Simulation summary

At the DFT-r2SCAN level, HfNi15Mn16 (Fm-3m, cubic) shows a density of states within about 0.4 eV of the Fermi level of 0.477 states/eV per atom, a spin polarisation near the Fermi level of -30.31 % and a largest spin moment on one atom of 3.840 μB.